Calculated properties

| formula | space group | theory | result |
|---|---|---|---|
| trigonal Ir2Pd2GeSi | P3m1 | PET-OMat-S (machine-learned potential) | V/N 15 Å^3/atom |
| orthorhombic SiGe2 | Pnnm | DFT (r2SCAN) | density of states within about 0.2 eV of the Fermi energy 0.301 states/eV per atom |